{"compound": "bixbyite In2O3", "system": "indium–oxygen divacancy (Va_In–Va_O), charge 0, spin 1/2, on the In site with 6 O at a mean 2.19 Å, about C1 symmetry, nucleus: In with 6 O at 2.05 to 2.28 Å, 2.28 Å from the atom with the most spin", "method": "HSE", "remark": "this charge is never the stable one; the isotropic part lacks core polarization", "¹¹⁵In hyperfine A-tensor eigenvalue with the smallest absolute value [MHz]": -51.3, "indium-115 hyperfine tensor eigenvalue with the second-largest absolute value [MHz]": -52.5, "principal ¹¹⁵In hyperfine coupling constant of largest magnitude [MHz]": -58.2}
{"compound": "InGaZnO4", "space_group": "P2/m", "system": "silicon–vacancy complex (Si_Ga–Va_In), Ga and Zn ordered in rows, charge -1, spin 1/2, on the In site with 6 O at a mean 2.19 Å, about C1 symmetry, nucleus: In with 6 O at 2.14 to 2.24 Å, 5.06 Å from the atom with the most spin", "method": "HSE", "remark": "the isotropic part lacks core polarization", "¹¹⁵In hyperfine A-tensor eigenvalue with the smallest absolute value [MHz]": -4.61, "indium-115 hyperfine tensor eigenvalue with the second-largest absolute value [MHz]": -5.31, "principal ¹¹⁵In hyperfine coupling constant of largest magnitude [MHz]": -5.46}